Computed values

When Ni$_3$Mo$_7$O$_{20}$ (Cmmm, orthorhombic) is calculated with r²SCAN+U, the shear modulus is 96 GPa and the Young's modulus is 250 GPa.
When iron digermanide (FeGe$_2$) (Fm-3m, cubic) is calculated with r²SCAN, the shear modulus is 26 GPa and the Young's modulus is 71 GPa.
We ran r²SCAN+rVV10 on PbSnPo$_2$ (R-3m, rhombohedral) and found that its shear modulus is 27 GPa and its Young's modulus is 67 GPa.
When monoclinic NbTe2 (C2/m) is calculated with r²SCAN+rVV10, the shear modulus is 26 GPa and the Young's modulus is 65 GPa.